Calculated properties

[PET-MAD-S 1.6 (machine-learned potential)] ZrRuAl (Cmcm): GH = 59.52 GPa, Young's modulus (Voigt–Reuss–Hill average) = 157.0 GPa, Poisson's ratio (Hill) = 0.319, polycrystalline longitudinal elastic wave velocity vl = 5.630 km/s, vt (polycrystal) = 2.902 km/s, elastic Debye temperature θD = 375.0 K
[PET-MAD-S 1.6 (machine-learned potential)] Cu₄Zn₂Sn₂Se₃STe₄ (Cm): GH = 23.34 GPa, Young's modulus (Voigt–Reuss–Hill average) = 61.37 GPa, Γ-point frequency of the computational cell's topmost phonon branch = 272.1 cm⁻¹, energy of mixing ΔE_mix (reference states: Cu₂ZnSnSe₂Te₂ and Cu₂ZnSnS₂Te₂, both in space group Fmm2) = 0.288 meV atom⁻¹, Poisson's ratio (Hill) = 0.315, polycrystalline longitudinal elastic wave velocity vl = 3.884 km/s
[PET-MAD-S 1.6 (machine-learned potential)] ScZr₂Zn₅ (I4/mmm): GH = 32.64 GPa, Young's modulus (Voigt–Reuss–Hill average) = 86.67 GPa, elastic stiffness coefficient c11 = 125.3 GPa, elastic stiffness coefficient c12 = 52.34 GPa, elastic stiffness coefficient c13 = 73.04 GPa, elastic stiffness coefficient c33 = 106.0 GPa
[MACE-MPA-0 (machine-learned potential)] Pt₃Au (Pm3̄m): GH = 47.66 GPa, Young's modulus (Voigt–Reuss–Hill average) = 132.9 GPa, ΔE_mix vs. Fm3̄m Pt and Fm3̄m Au = 71.06 meV atom⁻¹, Poisson's ratio (Hill) = 0.394, polycrystalline longitudinal elastic wave velocity vl = 3.677 km/s, vt (polycrystal) = 1.538 km/s